Calculated properties

crystal & system & functional & remark & La–O interatomic distance for the new bond in the product structure [Å] \\
\hline
α-cristobalite SiO2(101) with 4.9 single silanols per nm² & reaction Sn-O-H* + LaCp3 → Sn-O-La(C5H5)2* + CpH (next cycle's ligand exchange; following O-H* + SnCl4 → O-SnCl3* + HCl and then O-SnCl3* + H2O → O-SnCl2(OH)* + HCl and then O-SnCl2(OH)* + H2O → O-SnCl(OH)2* + HCl and then O-SnCl(OH)2* + H2O → O-Sn(OH)3* + HCl; the grafted Sn is bonded to one O and one OH of the surface), 1.63 nm² cell & r2SCAN+rVV10 & the starting surface has a lower form & 2.16 \\